ωB97M-V/SMD//B3LYP-D4 predicts that the first transition state in the aqueous cleavage of the Si-C bond of Si(OSiH3)(OH)2-CH3 (a cluster model of a low-k organosilicate) by water (helped by ethylenediamine) (3 further explicit waters, etchant at 1 mol/L, associative path; at this point: Si-O forms and H transfer) has a Si-C Wiberg bond order (bond to the leaving group) of 0.78, an intrinsic atomic orbital charge on the central Si of 1.77 e, an intrinsic atomic orbital charge on the leaving C of -0.92 e and a Si-O Wiberg bond order (forming bond) of 0.34.